Q: What does DFT-r2SCAN give for Bi$_{3}$In$_{2}$Au$_{6}$Sb (Pm)?
A: The crystal density is 12.29 g/cm^3, the average nearest-neighbor distance is 2.844 Å, the unit cell dimension a is 7.725 Å, the lattice parameter b is 5.583 Å, the c-axis lattice parameter is 7.789 Å and the β (conventional cell) is 119.6 deg.

Q: What does DFT-r2SCAN give for IrSr$_{2}$Ba$_{2}$S$_{6}$ (R32)?
A: The crystal density is 4.918 g/cm^3, the average nearest-neighbor distance is 2.668 Å, the unit cell dimension a is 11.62 Å, the c-axis lattice parameter is 14.47 Å, the average distance d$_{avg}$ from Ba to the 6 nearest atoms is 3.112 Å and the average distance d$_{avg}$ from Sr to the 6 nearest atoms is 3.101 Å.

Task: estimate the DFT-r2SCAN result for Y2Sc4InGaC2 (I4/mmm).
Answer: crystal density 4.700 g/cm^3, average nearest-neighbor distance 2.491 Å, unit cell dimension a 6.432 Å, c-axis lattice parameter 9.670 Å, average distance d$_{avg}$ from In to the 12 nearest atoms 3.285 Å and average distance d$_{avg}$ from Ga to the 12 nearest atoms 3.285 Å

Task: estimate the DFT-r2SCAN result for Nb4RuRhAl6 (P-3m1).
Answer: crystal density 6.616 g/cm^3, average nearest-neighbor distance 2.601 Å, unit cell dimension a 5.194 Å, c-axis lattice parameter 7.924 Å, average distance d$_{avg}$ from Rh to the 6 nearest atoms 2.489 Å and average distance d$_{avg}$ from Ru to the 6 nearest atoms 2.505 Å